Calculated properties

kotulskite (palladium monotelluride), [1-100]–[0001] shear strain: +0.75% by GGA-PBEsol → lowest optical-branch frequency at the BZ center (negative for an imaginary mode) 77.85 cm^-1